Simulation summary

Pt2CuAl (space group P4/mmm) by optPBE-vdW => DOS near EF (about ±0.2 eV) 0.200 states/eV per atom, mean magnitude of the group velocity on the Fermi surface 5.761 10⁵ m/s
SrMgZnSi2 (space group I-4m2) by WC => DOS near EF (about ±0.2 eV) 0.271 states/eV per atom
TaW2Ga (space group P4/mmm), on the lattice of TaV2Ga by WC => DOS near EF (about ±0.2 eV) 0.722 states/eV per atom, mean magnitude of the group velocity on the Fermi surface 3.851 10⁵ m/s
Ti4NiAg (space group P4/mmm), on the lattice of Ti4NiCu by vdW-DF3-opt2 => DOS near EF (about ±0.2 eV) 0.578 states/eV per atom
Pt3In2S2 (space group R-3m), on the lattice of Rh3In2S2 by DFT (LDA) => DOS near EF (about ±0.2 eV) 0.449 states/eV per atom
CrB-type TaB by revTPSS => DOS near EF (about ±0.2 eV) 0.212 states/eV per atom, mean magnitude of the group velocity on the Fermi surface 6.605 10⁵ m/s
SrNbNiAs2 (space group I-4m2) by DFT (LDA) => DOS near EF (about ±0.2 eV) 0.824 states/eV per atom
NbZnPt2 (space group P4/mmm) by r2SCAN+rVV10 => DOS near EF (about ±0.2 eV) 0.685 states/eV per atom, mean magnitude of the group velocity on the Fermi surface 3.659 10⁵ m/s
Ir2CuAl (space group P4mm) by TM => DOS near EF (about ±0.2 eV) 0.762 states/eV per atom, mean magnitude of the group velocity on the Fermi surface 3.418 10⁵ m/s
CdSn3Se4 (space group P4/mmm) by DFT-HSE06 => DOS near EF (about ±0.2 eV) 0.046 states/eV per atom
CaNiAsN (space group P4/nmm) by DFT (LDA) => DOS near EF (about ±0.2 eV) 0.412 states/eV per atom
Zr3AgZn2 (space group P4/mmm) by r2SCAN+rVV10 => DOS near EF (about ±0.2 eV) 0.587 states/eV per atom